Fe2WSi in P4/mmm by r2SCAN => net magnetic moment 0.00 μB/atom
Mn3O2(BO3) in Pbam by r²SCAN+U shifted to the HSE06 gap => refractive index at 589 nm (along a) 3.05, refractive index at 589 nm (along b) 2.44, refractive index at 589 nm (along c) 3.99
TlBaPaS4 in I4mm by r²SCAN+rVV10 => electrons per atom (filled shells, Pa 5f) 1.7, band centre from the valence band top (filled shells, Pa 5f) -1.31 eV, electrons per atom (filled shells, S 3p) 4.6, band centre from the valence band top (filled shells, S 3p) -1.66 eV
CaPbSiO5 in C2/c by r²SCAN shifted to the HSE06 gap => onset of direct absorption at 1 per μm 3.94 eV, calculated onset above band gap 0.61 eV, onset of direct absorption at 10 per μm 4.50 eV, direct absorption at 589 nm 0.00 per μm, efficiency of an ideal solar cell 0.5 μm thick by direct absorption 0.1 %
BaPdIn3 in Cmcm by r2SCAN => plasma frequency 3.79 eV, rms Fermi velocity 6.39 ×10⁵ m/s, resistivity times mean free path 23.7 ×10⁻¹⁶ Ω m², lowest plasma frequency 3.35 eV, highest plasma frequency 4.13 eV, resistivity times mean free path along best axis 20.2 ×10⁻¹⁶ Ω m²
Y4AuAsTe2 in P2/m by r²SCAN+rVV10 => shear modulus 31.9 GPa, Young's modulus 83.0 GPa, Poisson ratio 0.30, density 6.76 g/cm³, hydrostatic bulk modulus 69.3 GPa, universal anisotropy index 1.7
Y4Rh in Pm by r2SCAN => mean Bader charge (Y) 0.74 e, mean Bader charge (Rh) -2.97 e
ZrTi3Zn4 in P4/mmm by r2SCAN => resistivity times mean free path along worst axis 69.4 ×10⁻¹⁶ Ω m²
Ca2Pd5Zn2Bi in P4/mbm by r2SCAN => width of hyperbolic range 0.00 eV, mean interband ε2 from 800 to 2500 nm 43
BaScNpO6 in P-31c by r²SCAN shifted to the HSE06 gap + spin-orbit coupling => refractive index at 589 nm (across c) 2.11, refractive index at 589 nm (along c) 1.96
Rb2HoYO4 in P-3m1 by r2SCAN => mean electron effective mass 0.63 m_e
SrMg5Pd2 in Immm by r2SCAN => elastic constant (C44) 15.0 GPa, elastic constant (C55) 26.1 GPa, elastic constant (C66) 30.0 GPa
CuGeON in Pmc21 by r²SCAN shifted to the HSE06 gap => refractive index at 589 nm (along a) 2.41, refractive index at 589 nm (along b) 2.11, refractive index at 589 nm (along c) 2.27
Fr2NiSe2 in Immm by r²SCAN+rVV10 => formation energy -0.90 eV/atom
Ti3Ni12Si in P4/mmm by r2SCAN => plasma frequency 1.94 eV, rms Fermi velocity 3.84 ×10⁵ m/s, resistivity times mean free path 52.2 ×10⁻¹⁶ Ω m², lowest plasma frequency 1.20 eV, highest plasma frequency 2.22 eV, resistivity times mean free path along best axis 39.0 ×10⁻¹⁶ Ω m²
TaFeGa in Imma by r2SCAN => mean interband ε2 from 800 to 2500 nm 37